Task: estimate the TASK result for interstitial H near the interface of HfO2 on GaAs(110) (1.9 Å into the GaAs from interface 2, the lower (110) face of GaAs against HfO2, bonded to 1 As + 1 Ga at charge +1, bonded to 1 Ga at charge -1) (remark: one site in one model; includes a wider rearrangement of the stack; not converged with the cell's size; its depth differs with its charge; the same calculation in HSE06 missed its lab check).
Answer: ε(+1/-1) − E_VBM, GaAs 0.43 eV

Task: estimate the DFT-r2SCAN result for Ga_As defect near the interface between Al2O3 and As-terminated GaAs(001) (1.5 Å into the GaAs from interface 2, the lower As-terminated (001) face of GaAs against Al2O3, at a site bonded to 1 Al + 1 As + 2 Ga) (remark: one site in one model; includes a wider rearrangement of the stack; not converged with the cell's size; the same calculation in HSE06 missed its lab check).
Answer: ε(+2/0) − E_VBM, GaAs 0.08 eV